Calculations on a Zn atom (bonded to 4 O; 2.57 Å from the defect) at interstitial H (charge +1; as a hydroxyl; nearest metals Zn at 2.5 Å, Zn at 2.6 Å, Zn at 2.6 Å, In at 2.7 Å and In at 3.2 Å) in low-density a-InGaZnO₄ (ρ = 5.24 g/cm³) with LAK on r²SCAN geometries (remark: such values missed their lab check; a learned potential made the glass; includes a lasting rearrangement of the glass) yield a C_Q(⁶⁷Zn) of -22.4 MHz.